Computed values

HfSTe in P3m1 by rVV10 (remark: doubtful) -> density of states N(E) averaged over approximately EF ± 0.2 eV 0.161 states/eV per atom
rhombohedral FeRuBi2O6 in R3, +2.4% [0001] uniaxial strain by DFT-PBEsol -> density of states N(E) averaged over approximately EF ± 0.2 eV 0.686 states/eV per atom, electron spin polarization in an energy window around EF 24.95 %, maximum spin magnetic moment on a single atom 3.613 μ_B, strain energy Es 0.966 meV per atom, uniaxial normal stress (compression negative) 1.361 GPa
tetragonal NiCoFe in I4mm by DFT-PBEsol -> density of states N(E) averaged over approximately EF ± 0.2 eV 1.312 states/eV per atom, ⟨vF⟩ 1.791 10⁵ m/s, electron spin polarization in an energy window around EF -76.71 %, maximum spin magnetic moment on a single atom 2.728 μ_B
WNb in Cmmm, on the lattice of WMo by DFT-PBE -> density of states N(E) averaged over approximately EF ± 0.2 eV 0.550 states/eV per atom, ⟨vF⟩ 8.253 10⁵ m/s